Computed values

Crystal; Symmetry; Case; Theory; Remark; Step dipole per period along the edge (positive values lower the work function) [D]
titanium nitride (TiN); #225; close-packed B-type step (triangular microfacet) on the Ti-terminated (111) surface, unreconstructed single-layer step, vicinal (332) surface, terrace width 13.8 Å, second most stable edge termination in PBEsol at mid-range chemical potentials, lowest-coordinated atom Ti (CN 2), deficit of 0.33 N atoms per period relative to bulk and terraces; r²SCAN+rVV10 on rescaled PBEsol geometries; "run without spin, though a magnetic state lies lower; such dipoles came out smaller than the few measured ones"; 0.562
cobalt (Co); #194; ledge along [0001] on the (10-10)-oriented surface, (6-1-50) vicinal slab, no reconstruction, step height 1 layer, terrace width 13.5 Å, short first interlayer spacing on the terrace, second-lowest-energy step-edge termination (PBEsol), minimum coordination number 5 at Co; RPBE on rescaled PBEsol geometries; such dipoles came out smaller than the few measured ones; 0.326